Calculated properties

| Crystal | Space group | Functional | Remark | Result |
|---|---|---|---|---|
| Na2UTeO7 | Ama2 | r2SCAN | signs depend on the cell's orientation | electrons' part of the Pockels coefficient (r13) -0.49 pm/V; electrons' part of the Pockels coefficient (r51) -0.55 pm/V; electrons' part of the Pockels coefficient (r42) 0.33 pm/V; electrons' part of the Pockels coefficient (r33) -0.01 pm/V; electrons' part of the Pockels coefficient (r23) 0.29 pm/V |
| CsC4O3SF9 | P21 | r²SCAN and r²SCAN+rVV10 | signs depend on the cell's orientation | electrons' part of the Pockels coefficient (r32) -0.22 pm/V; electrons' part of the Pockels coefficient (r43) -0.23 pm/V; electrons' part of the Pockels coefficient (r63) -0.05 pm/V; electrons' part of the Pockels coefficient (r41) -0.05 pm/V; electrons' part of the Pockels coefficient (r61) 0.01 pm/V; electrons' part of the Pockels coefficient (r12) 0.01 pm/V |
| zinc-blende AgI | - | r²SCAN and r²SCAN+rVV10 | signs depend on the cell's orientation | electrons' part of the Pockels coefficient (r41) -1.02 pm/V |
| WSeS | P-6m2 | r²SCAN and r²SCAN+rVV10 | signs depend on the cell's orientation | electrons' part of the Pockels coefficient (r22) 0.25 pm/V |
| Ba3SrMg2Te2O12 | R3m | r2SCAN | signs depend on the cell's orientation | electrons' part of the Pockels coefficient (r22) -0.05 pm/V; electrons' part of the Pockels coefficient (r33) 0.08 pm/V; electrons' part of the Pockels coefficient (r51) -0.03 pm/V; electrons' part of the Pockels coefficient (r13) -0.03 pm/V |
| La3ZnAlS7 | P63 | r2SCAN | signs depend on the cell's orientation | electrons' part of the Pockels coefficient (r33) -0.14 pm/V; electrons' part of the Pockels coefficient (r13) 0.28 pm/V; electrons' part of the Pockels coefficient (r51) 0.30 pm/V; electrons' part of the Pockels coefficient (r41) 0.00 pm/V |
| CdGa4As4Se | R3m | r2SCAN | signs depend on the cell's orientation | electrons' part of the Pockels coefficient (r33) -4.70 pm/V; electrons' part of the Pockels coefficient (r22) 3.47 pm/V; electrons' part of the Pockels coefficient (r51) 2.51 pm/V; electrons' part of the Pockels coefficient (r13) 2.45 pm/V |
| SrHfSi3O9 | P-6c2 | r2SCAN | signs depend on the cell's orientation | electrons' part of the Pockels coefficient (r22) -0.15 pm/V |